With r2SCAN, we obtain for Cu2 S7 Sn3 [P6₃] a ρ_calc of 4.68 g/cc, an energy above the convex hull of competing phases of 109 meV atom⁻¹, a cohesion energy of 3.55 eV per atom and a density of states at the Fermi energy of 0.03 per eV per atom.

With r²SCAN+rVV10, we obtain for C2 Li1 N4 Y1 [Pbcn] a ρ_calc of 2.86 g/cc, an energy above the convex hull of competing phases of 20 meV atom⁻¹ and a cohesion energy of 5.97 eV per atom.

Calculations on Co4 La1 Lu1 [F4̄3m] with r2SCAN yield a ρ_calc of 9.75 g/cc, a cohesion energy of 4.53 eV per atom and a density of states at the Fermi energy of 1.04 per eV per atom.

Calculations on Ni1 Sb3 Zr5 [P6₃/mcm] with r2SCAN yield a ρ_calc of 7.86 g/cc, an energy above the convex hull of competing phases of -38 meV atom⁻¹, a cohesion energy of 5.32 eV per atom and a density of states at the Fermi energy of 0.68 per eV per atom.

Calculations on Li2 Pd1 Pt1 [R3̄m] with r2SCAN yield a ρ_calc of 9.60 g/cc, an energy above the convex hull of competing phases of 5 meV atom⁻¹, a cohesion energy of 3.76 eV per atom and a density of states at the Fermi energy of 0.30 per eV per atom.

In experiments on Cs2SeO4 (Pnma), the density is 4.4528 g/cm³ (293 K). Calculations on beta-K2SO4-type Cs₂SeO₄ with r2SCAN yield a ρ_calc of 4.44 g/cc, an energy above the convex hull of competing phases of -180 meV atom⁻¹ and a cohesion energy of 3.74 eV per atom.

Calculations on C2 Cl2 O4 Pb2 [C2/m] with r2SCAN yield a ρ_calc of 5.77 g/cc, an energy above the convex hull of competing phases of 49 meV atom⁻¹ and a cohesion energy of 4.82 eV per atom.

With PBEsol, we obtain for Er1 Mg2 Na1 [Fm3̄m] a ρ_calc of 3.76 g/cc and a density of states at the Fermi energy of 0.88 per eV per atom.

Calculations on Li2SnBi [P4/mmm] with PBEsol yield a ρ_calc of 6.49 g/cc and a density of states at the Fermi energy of 0.30 per eV per atom.

With r²SCAN+rVV10, we obtain for Cs2Zn10P3I13 [Cm] a ρ_calc of 4.79 g/cc, an energy above the convex hull of competing phases of 3 meV atom⁻¹ and a cohesion energy of 2.45 eV per atom.

With r²SCAN+rVV10, we obtain for RbC₂H [P4/nmm] a ρ_calc of 2.17 g/cc, an energy above the convex hull of competing phases of 427 meV atom⁻¹ and a cohesion energy of 4.37 eV per atom.

Calculations on Mg2Ga2Al [P4/mbm] with PBEsol yield a ρ_calc of 3.78 g/cc and a density of states at the Fermi energy of 0.37 per eV per atom.

With r2SCAN, we obtain for Ca4 F6 O19 Si9 [P2] a ρ_calc of 2.69 g/cc, an energy above the convex hull of competing phases of 44 meV atom⁻¹ and a cohesion energy of 6.19 eV per atom.

With r²SCAN+rVV10, we obtain for Li1 Na2 P1 [Cmcm] a ρ_calc of 1.67 g/cc, an energy above the convex hull of competing phases of 64 meV atom⁻¹ and a cohesion energy of 2.37 eV per atom.

With r2SCAN, we obtain for BaZn2O3 [Cmc21] a ρ_calc of 5.87 g/cc, an energy above the convex hull of competing phases of 8 meV atom⁻¹ and a cohesion energy of 4.30 eV per atom.

Calculations on LiScTe2 [P3m1] with r²SCAN+rVV10 yield a ρ_calc of 4.54 g/cc, an energy above the convex hull of competing phases of 50 meV atom⁻¹ and a cohesion energy of 4.06 eV per atom.